1. an O dangling bond (backed by one Si) with added F near the interface of SiO2 on the polar faces of 4H-SiC, 3.3 Å into the amorphous SiO2 from interface 1, the Si face, (0001), of 4H-SiC against SiO2: HSE06 (remark: one site in one model; a lower structure may be missing; the passivant doesn't stay bonded at the defect; the defect moves or rebonds away from this site; its depth differs with its charge; this method missed its lab check) Et − Ev (+1/-1), 4H-SiC 1.35 eV, Et − Ev (-1/-2), 4H-SiC 2.95 eV